crystal; space group; system; theory; remark; highest-frequency Γ mode without LO–TO splitting [cm⁻¹]
Ba4TeSI2; #10; -; PET-OMat-S (machine-learned potential); without LO-TO splitting; 182
Sn2Pb3MgSe6; #156; -; r²SCAN; without LO-TO splitting; 234
Ga3NPSb; P3m1; at 4 GPa; MACE-MPA-0 (machine-learned potential); without LO-TO splitting; 455
B4PAsSb2; #160; +0.5% uniaxial strain along [11-20]; PET-OMAD-S+D3(BJ) (machine-learned potential); without LO-TO splitting; 774
MgHg4S4Se; #160; -; r²SCAN; without LO-TO splitting; 357
BaZnOSe; P3m1; -; GGA-PBEsol; without LO-TO splitting; 517
Sr2PbO4-type dicadmium stannate; -; +2.4% biaxial strain in the (100) plane, other dimensions held; r²SCAN; without LO-TO splitting; 586
RhAgS2; #166; -; optB88-vdW; without LO-TO splitting; 392
YLu5O9; #157; -; GGA-PBEsol; without LO-TO splitting; 583
MoSi2-type Au2Al; I4/mmm; +0.8% uniaxial strain along [110]; EAM (force field); without LO-TO splitting; 227
potassium diiodoaurate(I) (KAuI2); #194; -; HISS+SOC; without LO-TO splitting; 212
AlIn5P6; #156; on the lattice of In5AlAs6; GGA-PBEsol; without LO-TO splitting; 379
manganese aluminium boride MAB phase; #65; +1% uniaxial strain along [100]; PET-OMat-S (machine-learned potential); without LO-TO splitting; 883
Sn3TiS3Se5; #156; -; PET-MAD-S 1.6+D3(BJ) (machine-learned potential); without LO-TO splitting; 340
Ti2ZnCl4; C2/m; at 2 GPa; rVV10; "doubtful: the k-mesh, or the interpolation on it, may be too coarse; without LO-TO splitting"; 383
Sr4Au4As3P; Imm2; -; MACE-MPA-0 (machine-learned potential); without LO-TO splitting; 268